DFT results

Compound, System, Functional, Minimum Ag–O(ligand) Wiberg bond order, Maximum Wiberg bond index between Ag and ligand O, Smallest Ag–O(water) Wiberg bond index (WBI), Largest Wiberg index between silver and any aqua ligand
[Ag(NO3)2(H2O)2]- in aqueous media, "roughly seesaw, singlet, ligand bound by 2 O; ligand, in any protonation state: nitrate", ωB97M-V/SMD//B3LYP-D4 with no outer waters, 0.06, 0.07, 0.14, 0.15